## aqueous cleavage of the Si-H bond of Si(OH)-H on an edge of a ten-atom cage cut from silicon and capped with H, as on a (100) face (a cluster model of silicon) by water (helped by NH3), with 3 extra explicit water molecules and 1 M etchant, via an associative route
ωB97M-V/SMD//B3LYP-D4 results
remark: this method missed its lab check; no saddle was found, so a constrained structure stands in for it
electronic energy of the second transition state relative to the separated reactants (Si-H breaks): 11.2 kJ/mol